Task: estimate the r²SCAN result for ScRh6As4 (space group P-6m2).
Answer: calculated band gap 0.00 eV